In2PSb (P3m1), (11-20) surface, 6.6 Å film; DFT (PBE); E$_{vac}$ − E$_{VBM}$ 4.9 eV
Nb$_{2}$Se$_{3}$ (P$\bar{1}$, #2), neutral Se-site vacancy (5-fold site), supercell of 30 atoms, under selenium-rich conditions; DFT (PBE); E$_{f}$ 3.1 eV